Simulation summary

crystal & case & theory & minimum intra-cluster Fe-Fe bond length [Å] & min. distance to a surface selenium atom [Å] & net Bader charge of the cluster [e] & total Hirshfeld spin moment of the cluster [μB] & adhesion energy relative to the free cluster frozen in its supported geometry (positive = bound) [eV] \\
\hline
Fe_6 cluster supported on a WSe2 monolayer & most stable isomer lying flat on the surface & r²SCAN+rVV10 & 2.27 & 2.42 & 0.96 & 18.4 & 3.02 \\